Calculated properties

- PdAg2 (No. 62), neutral Ag vacancy (site 1 of 2), 36-atom cell, Pd-rich: r2SCAN defect formation energy 1.00 eV
- RhPt2B (No. 59), neutral Rh vacancy, 32-atom cell, from the pure elements: rev-vdW-DF2 (remark: doubtful: it includes the strain energy of another functional's geometry) defect formation energy 1.22 eV
- Zr3N2 (No. 167), neutral N vacancy, 30-atom cell, Zr-rich: LDA (remark: doubtful: it includes the strain energy of another functional's geometry) defect formation energy 0.04 eV
- Sr2Au3Ag (Cm), neutral Sr vacancy (site 2 of 2), 24-atom cell, from the pure elements: HSE06 (remark: doubtful: it includes the strain energy of another functional's geometry) defect formation energy 2.77 eV